First-principles data

| Crystal | Case | Functional | Remark | Ea relative to separately adsorbed reactants [eV] |
|---|---|---|---|---|
| reaction Mo(CH2CHCH2)Cp(CO)2* + H* → MoCp(CO)2* + CH3CHCH2* on Mo(321) | - | r2SCAN+rVV10//rev-vdW-DF2 | the same calculation in rev-vdW-DF2 missed its lab check; the saddle is only one stage's, and another may be higher; a lower path, on which other bonds change too, may exist; the barrier may be far too high, as the path may not begin at the reactant's lowest pose; DFT didn't follow the whole path | 2.19 |
| reaction Ru(hfac)* + O* → Ru(CF3C(O)CC(CF3)O)* + OH* on Ru(0001) | hfac: hexafluoroacetylacetonate | r2SCAN+rVV10//rev-vdW-DF2 | the same calculation in rev-vdW-DF2 missed its lab check; the barrier may be far too high, as the path may not begin at the reactant's lowest pose | 1.73 |
| reaction IrCp(CO)2* + O* → Ir(cyclo[CCHCHCHCH])(CO)2* + OH* on Ir(211) | - | rev-vdW-DF2 | this method missed its lab check; a pose with a barely broken bond is lower | 2.16 |
| RhF5* + AlH3F* → RhHF5* + AlH2F* on Rh(111) | - | optB88-vdW//rev-vdW-DF2 | the same calculation in rev-vdW-DF2 missed its lab check; a much lower path may exist; only an estimate, as no saddle converged; further bonds break past the saddle | 2.05 |